DFT results

Within RPBE, the L12 Al3Sc Σ5 (210)[001] symmetric tilt boundary with Si replacing Al (0.89 solute atoms per nm²) (remark: not checked against measurements) is found to have a segregation energy from the same sort of site in bulk Al3Sc (negative if bound) (most stable site) of -0.47 eV.